DFT results

With r²SCAN+rVV10, we obtain for RbTlMn3Te4 in Pbam (temperature: 300) a four-phonon scattering fraction for heat-carrying modes at 300 K from the Boltzmann transport equation with r2SCAN of 24.6 % and a thermal-conductivity-weighted median phonon mean free path at 300 K from r2SCAN BTE calculations of 2.1 nm.